crystal	space group	functional	result	lab value
C10H17Cl3CuN4O	P-1	r2SCAN+rVV10	electron mass (along c) 20 m_e	-
wurtzite-stannite Cu$_{2}$MnGeS$_{4}$	-	HSE	computed least direct gap 2.06 eV	band gap = 1.9 eV